Calculated properties

Task: estimate the PBEsol result for AgBeNaSe4Si (space group I-4).
Answer: average electron effective mass 0.16 m0

Q: What does HLE17 give for As4Co3RhS4 (space group R3)?
A: The average electron effective mass is 2.19 m0.

Q: What does r²SCAN+D3(BJ) give for I2NbSSe (space group P-1)?
A: The average electron effective mass is 1.19 m0.

Q: What does HSE12 give for a sheet of Ga2SeTe (space group C2/m) (2-layer stack)?
A: The average electron effective mass is 0.24 m0.

Q: What does r²SCAN+rVV10 give for NaMg2AlSe4 (space group I-42m)?
A: The average electron effective mass is 0.22 m0.

Measurements on Si3N4 (amorphous) find an electron mass of 0.5 m_e (film, approximate value).
Task: estimate the SOGGA result for gamma-Si3N4 (space group Fd-3m).
Answer: average electron effective mass 0.38 m0

Q: What does HLE16 give for AlCrF6 (space group R-3)?
A: The average electron effective mass is 3.01 m0.

Q: What does r2SCAN give for MgSeTe3Zn3 (space group Cm)?
A: The average electron effective mass is 0.18 m0.